{"compound": "VMnNi6", "space_group": "No. 25", "system": "+1.5% shear, axes [010] and [100]", "method": "DFT-PBEsol", "DOS within ~0.2 eV of E_F [states/eV per atom]": 0.856, "electron spin polarization in an energy window around E_F [%]": 6.49, "largest on-site spin moment [μB]": 2.865, "energy relative to the unstrained structure [meV atom⁻¹]": 0.540, "shearing stress [GPa]": 1.067}
{"compound": "TaSn3Se5Te3", "space_group": "No. 6", "method": "PBE+D3(BJ)", "formation energy [eV/atom]": -0.20}
{"compound": "NiPd", "space_group": "No. 164", "method": "EAM (force field)", "compression modulus [GPa]": 149}
{"compound": "VNiAs", "space_group": "No. 216", "system": "same cell size and shape as VNiSb", "method": "DFT-PBE", "largest on-site spin moment [μB]": 1.847}
{"compound": "BaSrHf2O6", "space_group": "P4/mmm", "system": "+4.5% shear strain between [110] and [001]", "method": "GLLB-SC", "remark": "doubtful", "hole conductivity effective mass (directional harmonic mean) [m_e]": 1.590}
{"compound": "germanium monoselenide", "system": "sheet, under an in-plane biaxial strain of +3%", "method": "DFT-PBEsol", "hole conductivity effective mass (directional harmonic mean) [m_e]": 0.415}
{"compound": "Ge5OSe4", "space_group": "I4/mmm", "system": "on the lattice of Sn5OSe4", "method": "DFT-PBEsol", "nearest-neighbor distance averaged over all atoms [Å]": 2.408, "mean radius of the first coordination shell around the germanium site [Å]": 2.801}
{"compound": "GeBiSbTe4", "system": "sheet, +1.5% uniaxial strain along the shortest lattice vector", "method": "DFT (LDA)", "remark": "doubtful", "valence band maximum below the vacuum level [eV]": 4.57}
{"compound": "Pb2HfTiO6", "space_group": "P4/mmm", "method": "MACE-MPA-0+D3(BJ) (machine-learned potential)", "lowest ω_opt(Γ) (< 0 if imaginary) [cm-1]": -182.9}
{"compound": "lead tetrafluorostannate", "space_group": "No. 20", "system": "initial structure: C2221 (form 1)", "method": "HSE06@PBE", "calculated direct band gap [eV]": 4.054, "lab value": "PbSnF4 (fluorite, Fm-3m): band gap 3.5 eV (quenched to room temperature)"}
{"compound": "SnGeSe2", "space_group": "No. 166", "method": "WC", "formation energy [eV/atom]": -0.40}
{"compound": "In3Ag5", "space_group": "No. 6", "method": "SevenNet-0 (machine-learned potential)", "lowest ω_opt(Γ) (< 0 if imaginary) [cm-1]": 34.54}